CdZnGe2As4 (I-4)
functional: AMSET without the carriers' screening of phonons (r2SCAN's bands fitted to HSE06's, with spin-orbit coupling)
hole mobility at p = 10¹⁹ cm⁻³ and 600 K (AMSET): 103 cm²/Vs